First-principles data

Within DFT-PBEsol, MnN (P-62m) (remark: without LO-TO splitting) is found to have a highest-frequency Γ mode without LO–TO splitting of 667 cm-1. Within optB88-vdW, Ru<sub>3</sub>Ti<sub>2</sub>Zr (P4/mmm) is found to have a calculated E<sub>g</sub> of 0.00 eV. Y4As3Sb (Cmmm) was studied in DFT-HSE06, where its calculated E<sub>g</sub> equals 0.00 eV. PdPtSr<sub>4</sub> (P-1) was studied in DFT-r2SCAN, where its V/N equals 39.5 Å³/atom. Within DFT-r2SCAN, In<sub>2</sub>NP (P3m1) is found to have a wavenumber of the lowest-lying optical phonon at the Brillouin zone centre (negative if imaginary) of 42.56 cm-1. ScNi4Ga (Cmmm) was studied in optB86b-vdW, where its calculated E<sub>g</sub> equals 0.00 eV. As<sub>4</sub>Hf<sub>3</sub>ScTi<sub>4</sub> (I4mm) (keeping the Hf<sub>3</sub>ScTi<sub>4</sub>P<sub>4</sub> lattice) was studied in DFT-PBEsol, where its wavenumber of the lowest-lying optical phonon at the Brillouin zone centre (negative if imaginary) equals 106.8 cm-1. Within DFT-r2SCAN, Cd<sub>5</sub>HgS<sub>5</sub>Se (P3m1) is found to have a calculated minimum direct energy gap of 0.660 eV. Within DFT-PBEsol, CdPb<sub>2</sub>S<sub>2</sub>Se (P-3m1) is found to have a harmonic mean of the directional hole effective masses of 0.499 mₑ, a Hill shear modulus of 25.04 GPa, a VRH-averaged elastic modulus E of 66.53 GPa, an elastic stiffness c11 of 93.34 GPa and an elastic stiffness c12 of 50.33 GPa. Ca<sub>4</sub>PbSnTe<sub>6</sub> (C2/m) was studied in DFT (LDA), where its isotropic aggregate V<sub>S</sub> equals 2.210 km/s and its Debye temperature from elastic constants equals 233.0 K. D019 Fe3Ga (P63/mmc) (+0.8% uniaxial strain along [0001]) was studied in PET-OMat-S (machine-learned potential), where its E(ε) − E(0) equals 0.523 meV/atom and its tension-positive uniaxial stress equals 1.755 GPa. Within rVV10, PtS<sub>2</sub>Se<sub>2</sub>V (P3m1) is found to have a net magnetic moment μ of 0.18 Bohr magnetons per atom. Within HSE06+BSE, Al<sub>2</sub>S<sub>4</sub>Sr (I422) is found to have a lowest direct exciton binding energy of 0.343 eV and a refractive index at 589 nm including excitonic effects of 2.328. BeMg<sub>3</sub>Se<sub>2</sub>Te<sub>2</sub> (Pmm2) was studied in DFT-PBEsol, where its B<sub>0</sub> equals 47 GPa. Within DFT (LDA), Al<sub>2</sub>Mn<sub>3</sub>Nb (P4/mmm) (keeping the HfAl<sub>2</sub>Mn<sub>3</sub> lattice) (remark: doubtful: it relaxed to a cell whose proportions differ from the given one's by over 8%) is found to have a net magnetic moment μ of 0.60 Bohr magnetons per atom. C<sub>8</sub>Si<sub>5</sub>Ti<sub>3</sub> (P3m1) was studied in DFT-r2SCAN (remark: doubtful), where its c-axis κ<sub>lat</sub> at 300 K equals 34.79 W/(m·K). Within DFT-PBEsol, ZrCu2Ga (Fm-3m) (-2.25% uniaxial strain along [111]) (remark: without LO-TO splitting) is found to have a highest-frequency Γ mode without LO–TO splitting of 223 cm-1. Within MS-B86bl, V3N (P6322) is found to have a density of states within about 0.2 eV of the Fermi energy of 1.114 states/eV per atom. AlGaSe<sub>2</sub> (Cm) was studied in r2SCAN+D3(BJ) (remark: doubtful), where its electron effective mass m* equals 0.32 mₑ. In<sub>3</sub>Ni<sub>3</sub>Rh<sub>3</sub>ScY<sub>2</sub> (Imm2) was studied in r2SCAN+rVV10, where its density of states within about 0.4 eV of the Fermi energy equals 0.626 states/eV per atom. Na3AuI2 (I4/mmm) was studied in r2SCAN+D3(BJ), where its electron effective mass m* equals 0.59 mₑ. W2Ti2CuAl3 (P4mm) was studied in DFT-HSE06, where its density of states within about 0.2 eV of the Fermi energy equals 0.573 states/eV per atom. Within GAM, SC16 GaAs (Pa-3) is found to have a wavenumber of the lowest-lying optical phonon at the Brillouin zone centre (negative if imaginary) of 67.35 cm-1. Ag<sub>2</sub>Cu<sub>3</sub>Ir (P2/m) was studied in DFT-PBEsol, where its E<sub>form</sub> equals 0.18 eV atom⁻¹. Within PBEsol+DMFT, AlC<sub>2</sub>Ti (P4/mmm) is found to have a max. long-lived d moment (PM state) of 0.011 Bohr magnetons, a max. instantaneous d moment of 1.460 Bohr magnetons and a quasiparticle mass enhancement factor m*/m<sub>b</sub> of 1.015. K<sub>3</sub>Na<sub>4</sub>RbS<sub>4</sub> (I4mm) (sheared by +5.4% between the [100] and [001] axes) was studied in PET-OMat-S (machine-learned potential), where its E(ε) − E(0) equals 2.928 meV/atom and its shear stress equals 0.637 GPa. O<sub>8</sub>SSeW<sub>2</sub> (Cm) was studied in DFT-r2SCAN, where its V/N equals 13.3 Å³/atom. BCo (Pnma) (sheared by +4.5% between the [001] and [010] axes) was studied in DFT-PBEsol, where its wavenumber of the lowest-lying optical phonon at the Brillouin zone centre (negative if imaginary) equals 199.8 cm-1. Within r2SCAN+rVV10, Br<sub>2</sub>OOs (Immm) (remark: doubtful: it includes the strain energy of another functional's geometry) is found to have an E<sub>form</sub> of -0.72 eV atom⁻¹. KSe<sub>2</sub>Y (P-3m1) was studied in optB88-vdW, where its E<sub>form</sub> equals -1.85 eV atom⁻¹. Within DFT-r2SCAN, InPd<sub>5</sub> (P-6m2) (keeping the Ag<sub>5</sub>In lattice) is found to have an electron-phonon resistivity at 300 K of 55.4 micro-ohm cm. zircon-type HfO<sub>4</sub>Si ((110) plane strained biaxially by +2%) was studied in r2SCAN0, where its calculated E<sub>g</sub> equals 8.27 eV. Experimentally, unstrained HfO4Si (amorphous) has a band gap of 6.0 eV.